Computed values

Si(100) (2×1) reconstructed surface with every dimer atom capped by one H, MoCl5 adsorbed, 1.18 nm² surface unit cell, gas-phase pressure of 10 Pa
functional: transition-state theory on HSE06-D3(BJ)//r²SCAN+rVV10
remark: not checked against measurements
common logarithm of the fraction of sites occupied by the intact molecule at equilibrium at 250 °C, disregarding reactions: -3.7

Cl atom occupying the N lattice site of a freestanding h-BN single layer
functional: dielectric-dependent range-separated hybrid r²SCAN
remark: a further charge may be stable
lowest-energy charge state for a mid-gap Fermi level: 0.00 e
maximum stable defect charge q_max: 2 e
lowest accessible stable charge state q: -1 e